Calculated properties

According to r2SCAN, Na2(H2SeO3)(SeO4)·H2O [Cmc21] has a calculated minimum vertical gap between the valence and conduction bands of 5.18 eV.

According to r²SCAN and r²SCAN+rVV10, tetragonal ZnInAlSe4 [#82] (remark: signs depend on the cell's orientation) has a Pockels coefficient r41 of 3.45 pm/V, a Pockels coefficient r63 of 2.87 pm/V, a Pockels coefficient r13 of -0.11 pm/V and a Pockels coefficient r51 of -0.10 pm/V.

According to r²SCAN+U, rhombohedral CoHfF6 [#148] has a 1D u_rms(Co) at 0 K of 0.042 Å, a 1D u_rms(Hf) at 0 K of 0.032 Å and a 1D u_rms(F) at 0 K of 0.069 Å.

At the r2SCAN level, chalcopyrite copper aluminum disulfide shows an ion-clamped dielectric constant of 6.00, a lattice contribution to the static dielectric constant of 1.92, a refractive index n of 2.45, a n_max − n_min of 0.021, an optical reflectivity at photon energies below Eg of 0.177 and a high-frequency polarizability α∞ of 11.0 Å³ per formula unit. In the lab, it shows a refractive index of 2.4 (chalcopyrite).

According to HSE06+SOC, valence-band holes in orthorhombic CaSn2O5 [#63] has a thermopower at room temperature for a doping level of 1e+18 cm⁻³ of 722 μV/K, a thermopower at room temperature for a doping level of 1e+19 cm⁻³ of 523 μV/K, a thermopower at room temperature for a doping level of 1e+20 cm⁻³ of 326 μV/K and a thermopower at room temperature for a doping level of 1e+21 cm⁻³ of 141 μV/K.

At the r2SCAN level, Rb2SnO2 [P212121] (remark: signs depend on the cell's orientation) shows an e14 coefficient of -0.08 C/m², an e25 coefficient of -0.09 C/m² and an e36 coefficient of -0.05 C/m².

According to r2SCAN, monoclinic ordered Mg0.5Cd0.5O [#8] (at 600 K) has a median speed of the phonons responsible for heat conduction along the easiest heat-flow direction of 2.5 km/s and a median lifetime of heat-carrying phonons along the direction of highest thermal conductivity of 4.9 ps.

At the r2SCAN level, monoclinic SrRuF6 [#5] (remark: without LO-TO splitting) shows a highest phonon wavenumber at q = 0 (without LO–TO splitting) of 627 1/cm.

According to r2SCAN, tetragonal BaCu2Se2 [#139] has a static dielectric constant κ of 23.

According to r2SCAN, monoclinic Sc2S3 (scandium(III) sulfide) [#12] has a ν of the strongest IR band of 242 1/cm, an intensity of the strongest infrared line of 915 km/mol, an infrared intensity sum of 4180 km/mol and a highest polar LO phonon frequency of 397 1/cm.

At the r2SCAN level, orthorhombic YWN3 [#63] (at 300 K) shows a wavenumber below which vibrational modes carry 50% of the heat current of 78 1/cm and a wavenumber below which vibrational modes carry 90% of the heat current of 190 1/cm.

At the HSE06 level, the As 3d5/2 core level of luzonite-type In0.75Ga0.25As [#215] shows a core-electron binding energy (CEBE) measured from the VB top of 39.82 eV.

At the r²SCAN+U level, tetragonal MgMnVF6 [#102] shows a mean on-site force constant Φii of Mg of 187 N/m, a mean on-site force constant Φii of Mn of 169 N/m, a mean on-site force constant Φii of V of 253 N/m and a mean on-site force constant Φii of F of 114 N/m.

According to r2SCAN, orthorhombic Ga4CO4 [#36] has a mean phonon frequency ⟨ω⟩ for Ga atoms of 240 1/cm, a mean phonon frequency ⟨ω⟩ for C atoms of 683 1/cm and a mean phonon frequency ⟨ω⟩ for O atoms of 472 1/cm.

According to r2SCAN, cubic Ca6ZrO8 [#225] has a 1D u_rms(Ca) at 0 K of 0.046 Å, a 1D u_rms(Zr) at 0 K of 0.032 Å and a 1D u_rms(O) at 0 K of 0.056 Å.

At the r2SCAN level, orthorhombic Cu2CdSnSe2S2 [#42] (at 300 K) shows a wavenumber below which vibrational modes carry 50% of the heat current of 26 1/cm and a wavenumber below which vibrational modes carry 90% of the heat current of 58 1/cm.

At the r²SCAN+U level, Ni2HfSnO6 [R3] shows a root mean square atomic displacement (Ni, ∥ c, 298 K) of 0.068 Å, a r.m.s. amplitude of thermal vibration of Ni transverse to the c-axis at T = 298 K of 0.064 Å, a root mean square atomic displacement (Hf, ∥ c, 298 K) of 0.057 Å, a r.m.s. amplitude of thermal vibration of Hf transverse to the c-axis at T = 298 K of 0.057 Å, a root mean square atomic displacement (Sn, ∥ c, 298 K) of 0.057 Å and a r.m.s. amplitude of thermal vibration of Sn transverse to the c-axis at T = 298 K of 0.054 Å.

At the r2SCAN level, trigonal Ca3SeS2 [#164] (at 300 K) shows a κ_lat (a axis) of 11 W/mK, a κL,b of 11 W/mK and a κph ∥ c of 9.1 W/mK.

At the HSE06+SOC level, valence-band holes in hexagonal Sr4Ta2O9 [#176] (remark: The holes are so heavy that they may hop rather than move in bands, which the calculation assumes) shows a thermopower at room temperature for a doping level of 1e+18 cm⁻³ of 746 μV/K, a thermopower at room temperature for a doping level of 1e+19 cm⁻³ of 548 μV/K, a thermopower at room temperature for a doping level of 1e+20 cm⁻³ of 350 μV/K and a thermopower at room temperature for a doping level of 1e+21 cm⁻³ of 153 μV/K.

At the r2SCAN level, monoclinic MgIrO4 [#14] shows a calculated E_gap of 0.0 eV.

According to r2SCAN, IrBiP [P21/c] (at 300 K) has a wavenumber below which vibrational modes carry 50% of the heat current of 59 1/cm and a wavenumber below which vibrational modes carry 90% of the heat current of 104 1/cm.

According to r2SCAN, SrAlB3O7 [Cmme] has a Fröhlich coupling constant α for electrons of 2.55, a polaron binding energy for electrons of 233 meV, an electron polaron effective mass of 1.3 m_0, a Fröhlich polaron coupling constant for holes of 4.21, a stabilisation energy of the hole polaron of 396 meV and a mean energy of the longitudinal polar phonons of 88 meV.

According to r²SCAN+U, rhombohedral Y3CrO6 [#148] (at 600 K) has a κ_lat (a axis) of 6.5 W/mK, a κL,b of 6.5 W/mK and a κph ∥ c of 5.5 W/mK.

At the r2SCAN level, MgSn(PO4)2 [C2/m] shows a 1D u_rms(Mg) at 0 K of 0.055 Å, a 1D u_rms(Sn) at 0 K of 0.031 Å, a 1D u_rms(P) at 0 K of 0.038 Å and a 1D u_rms(O) at 0 K of 0.054 Å.